DFT results

DFT-r2SCAN gives the Y-Cu-Al compound Y$_{3}$Cu$_{2}$Al in P4/mmm a quadrupole coupling size (Al) of 4.23 MHz and a highest NQR line (Al) of 1.27 MHz. DFT-r2SCAN predicts that the Co-Ru-Al compound CoRu$_{2}$Al$_{3}$ in P4/mmm has a quadrupole coupling size (Ru) of 7.96 MHz and a highest NQR line (Ru) of 2.22 MHz. DFT-r2SCAN predicts that MgCuGa in Pnma has a quadrupole coupling size (Cu) of 15.8 MHz, a highest NQR line (Cu) of 8.29 MHz, a field gradient Vzz (Ga) of -4.15 ×10²¹ V/m², a field gradient's asymmetry (Ga) of 0.25, a quadrupole coupling size (Ga) of 17.2 MHz and a highest NQR line (Ga) of 8.67 MHz. DFT-r2SCAN gives LiNdGeO4 in Pbcn a quadrupole coupling size (Ge) of 30.2 MHz and a highest NQR line (Ge) of 5.03 MHz. DFT-r2SCAN gives the Au-In-Ga compound Au$_{7}$In$_{2}$Ga$_{2}$ in C2/m a quadrupole coupling size (Ga) of 39.6 MHz and a highest NQR line (Ga) of 19.8 MHz. DFT-r2SCAN predicts that BaMg4Al in Pmma has a quadrupole coupling size (Al) of 3.70 MHz and a highest NQR line (Al) of 1.10 MHz. DFT-r2SCAN predicts that the La-Ni-Al compound LaNiAl$_{4}$ in Cmcm has a quadrupole coupling size (Ni) of 5.31 MHz and a highest NQR line (Ni) of 2.92 MHz. DFT-r2SCAN gives the strontium gallium niobium oxide SrGaNbO$_{5}$ in C2/c a quadrupole coupling size (Ga) of 9.87 MHz, a highest NQR line (Ga) of 5.07 MHz, a field gradient Vzz (Nb) of 4.99 ×10²¹ V/m², a field gradient's asymmetry (Nb) of 0.57, a quadrupole coupling size (Nb) of 38.6 MHz and a highest NQR line (Nb) of 6.27 MHz. DFT-r2SCAN predicts that CaNiZnGe2 in I-4m2 has a quadrupole coupling size (Ni) of 5.19 MHz, a highest NQR line (Ni) of 2.59 MHz, a field gradient Vzz (Zn) of -0.40 ×10²¹ V/m², a field gradient's asymmetry (Zn) of 0.00, a quadrupole coupling size (Zn) of 1.19 MHz and a highest NQR line (Zn) of 0.356 MHz. DFT-r2SCAN predicts that SrSbO$_{2}$F in P2$_{1}$/m has a quadrupole coupling size (Sb) of 534 MHz, a highest NQR line (Sb) of 154 MHz, a field gradient Vzz (F) of 0.78 ×10²¹ V/m² and a field gradient's asymmetry (F) of 0.65. DFT-r2SCAN predicts that the strontium bismuth zirconium oxide SrBi$_{2}$ZrO$_{6}$ in R3 has a quadrupole coupling size (Zr) of 28.9 MHz and a highest NQR line (Zr) of 8.66 MHz. DFT-r2SCAN gives the Nb-V-W compound NbVW$_{14}$ in Cmmm a quadrupole coupling size (V) of 1.29 MHz and a highest NQR line (V) of 0.268 MHz. DFT-r2SCAN predicts that the Ti-Co-Al compound TiCoAl in P6$_{3}$/mmc has a quadrupole coupling size (Co) of 10.7 MHz and a highest NQR line (Co) of 2.30 MHz. DFT-r2SCAN gives the strontium magnesium osmium oxide SrMgOsO$_{6}$ in P312 a quadrupole coupling size (Mg) of 0.452 MHz, a highest NQR line (Mg) of 0.136 MHz, a field gradient Vzz (O) of -4.98 ×10²¹ V/m², a field gradient's asymmetry (O) of 0.71, a quadrupole coupling size (O) of 3.08 MHz and a highest NQR line (O) of 0.856 MHz. DFT-r2SCAN gives the Mg-Pd-Al-Sn compound Mg$_{3}$PdAl$_{3}$Sn$_{2}$ in P$\bar{6}$2m a quadrupole coupling size (Pd) of 34.0 MHz, a highest NQR line (Pd) of 10.2 MHz, a field gradient Vzz (Al) of -1.57 ×10²¹ V/m², a field gradient's asymmetry (Al) of 0.48, a quadrupole coupling size (Al) of 5.55 MHz and a highest NQR line (Al) of 1.60 MHz. DFT-r2SCAN gives Sr2Cu2In3 in C2/m a quadrupole coupling size (Cu) of 11.7 MHz and a highest NQR line (Cu) of 6.01 MHz.